DFT results

- KNaTiO3 (C2/c, No. 15): DFT (r2SCAN) formation energy -2.68 eV atom⁻¹
- α-iron disilicide: DFT (r2SCAN) formation energy -0.21 eV atom⁻¹ [expt.: formation enthalpy = -77.8 kJ/mol, or -0.269 eV/atom (tetragonal)]